DFT results

When Ag2HgSiSeTe3 (Cm) is calculated with GGA-PBEsol, the minimum optical phonon frequency ω_min at the Γ point (imaginary modes negative) is 20.66 cm^-1.
When La4InTe3 (I4/mmm) is calculated with MACE-MPA-0 (machine-learned potential), the minimum optical phonon frequency ω_min at the Γ point (imaginary modes negative) is 50.50 cm^-1.
We ran GGA-PBEsol on Sc6FeZn5 (Immm) and found that its minimum optical phonon frequency ω_min at the Γ point (imaginary modes negative) is 61.14 cm^-1.
We ran GGA-PBEsol on WRh3 (Pmmn) and found that its minimum optical phonon frequency ω_min at the Γ point (imaginary modes negative) is 127.2 cm^-1.
We ran PET-OMat-S (machine-learned potential) on Ca3Ni4In4 (I-43m) and found that its minimum optical phonon frequency ω_min at the Γ point (imaginary modes negative) is 48.01 cm^-1.
We ran MACE-MPA-0 (machine-learned potential) on Y3ZnAl2 (P-3m1) and found that its minimum optical phonon frequency ω_min at the Γ point (imaginary modes negative) is 60.78 cm^-1.
We ran GGA-PBEsol on Na2CrO4 (I-42m) and found that its minimum optical phonon frequency ω_min at the Γ point (imaginary modes negative) is 86.60 cm^-1.
We ran MACE-MPA-0 (machine-learned potential) on Hf2TiO6 (P4_2/mnm) and found that its minimum optical phonon frequency ω_min at the Γ point (imaginary modes negative) is 56.91 cm^-1.
We ran GGA-PBEsol on Hf4NiGe4 (C2/m) and found that its minimum optical phonon frequency ω_min at the Γ point (imaginary modes negative) is 80.29 cm^-1.
When Sc3Pt2Ag3 (P-62m) is calculated with GGA-PBEsol, the minimum optical phonon frequency ω_min at the Γ point (imaginary modes negative) is 69.64 cm^-1.
When Rb2MgFeH6 (P-3m1) is calculated with MACE-MPA-0+D3(BJ) (machine-learned potential), the minimum optical phonon frequency ω_min at the Γ point (imaginary modes negative) is 67.88 cm^-1.
When InBiTe2 (R3m) is calculated with GGA-PBEsol, the minimum optical phonon frequency ω_min at the Γ point (imaginary modes negative) is 48.19 cm^-1.
When Ba2Cu3BiO6 (P4/mmm) is calculated with GGA-PBEsol, the minimum optical phonon frequency ω_min at the Γ point (imaginary modes negative) is 50.20 cm^-1.
When Mo4C3 (R3m) is calculated with GGA-PBEsol, the minimum optical phonon frequency ω_min at the Γ point (imaginary modes negative) is 88.92 cm^-1.
We ran GGA-PBEsol on HfCoSi (I4/mmm) and found that its minimum optical phonon frequency ω_min at the Γ point (imaginary modes negative) is 108.9 cm^-1.
When Mn2FeCo (I4/mmm) is calculated with MEAM (force field), the minimum optical phonon frequency ω_min at the Γ point (imaginary modes negative) is 158.1 cm^-1.
When TiNb2Mo (Fm-3m) is calculated with PET-OMAD-S (machine-learned potential), the minimum optical phonon frequency ω_min at the Γ point (imaginary modes negative) is 166.1 cm^-1.
When KTi3O6 (P2_1/m) is calculated with SevenNet-0 (machine-learned potential), the minimum optical phonon frequency ω_min at the Γ point (imaginary modes negative) is 73.07 cm^-1.
When RuPt4Pd (P4/mmm) is calculated with PET-OMat-S (machine-learned potential), the minimum optical phonon frequency ω_min at the Γ point (imaginary modes negative) is 56.96 cm^-1.
We ran GGA-PBEsol on RuRhTe4 (P21/c) and found that its minimum optical phonon frequency ω_min at the Γ point (imaginary modes negative) is 64.07 cm^-1.
When Zr6Fe7 (R-3m) is calculated with GGA-PBEsol, the minimum optical phonon frequency ω_min at the Γ point (imaginary modes negative) is 76.57 cm^-1.
When BiInS3 (Pnma) is calculated with GGA-PBEsol, the minimum optical phonon frequency ω_min at the Γ point (imaginary modes negative) is 18.58 cm^-1.
We ran SevenNet-l3i5 (machine-learned potential) on LaNi2Ga (R-3m) and found that its minimum optical phonon frequency ω_min at the Γ point (imaginary modes negative) is 74.33 cm^-1.
We ran PET-OMAD-S (machine-learned potential) on RuRh2Pt6 (C2/m) and found that its minimum optical phonon frequency ω_min at the Γ point (imaginary modes negative) is 84.68 cm^-1.
We ran MACE-MPA-0 (machine-learned potential) on MnAl4 (I4/m) and found that its minimum optical phonon frequency ω_min at the Γ point (imaginary modes negative) is 185.5 cm^-1.
We ran SevenNet-0+D3(BJ) (machine-learned potential) on AgIBr2 (C2/m) (remark: doubtful: it relaxed to a cell whose proportions differ from the given one's by over 8%) and found that its minimum optical phonon frequency ω_min at the Γ point (imaginary modes negative) is 31.54 cm^-1.
We ran GGA-PBEsol on Ta3Ru4Al (R-3m) and found that its minimum optical phonon frequency ω_min at the Γ point (imaginary modes negative) is 86.75 cm^-1.
When NbFe2In (Fm-3m) is calculated with GGA-PBEsol, the minimum optical phonon frequency ω_min at the Γ point (imaginary modes negative) is 190.9 cm^-1.
When Ca3ZnAl3Sn2 (P-62m) is calculated with GGA-PBEsol, the minimum optical phonon frequency ω_min at the Γ point (imaginary modes negative) is 88.53 cm^-1.
We ran MEAM (force field) on MnFe8 (I4/mmm) and found that its minimum optical phonon frequency ω_min at the Γ point (imaginary modes negative) is 107.7 cm^-1.
We ran PET-OMAD-S (machine-learned potential) on Y5PdCu4 (P4/mmm) and found that its minimum optical phonon frequency ω_min at the Γ point (imaginary modes negative) is 43.64 cm^-1.
When CrPtNi3 (C2/m) is calculated with MACE-MPA-0 (machine-learned potential), the minimum optical phonon frequency ω_min at the Γ point (imaginary modes negative) is 89.65 cm^-1.